DFT results

Calculations on Mn2HfSi2 in Pbcm with PBE yield an a of 7.503 angstrom, a unit-cell edge length b of 7.134 angstrom and a cell parameter along the c axis of 5.061 angstrom.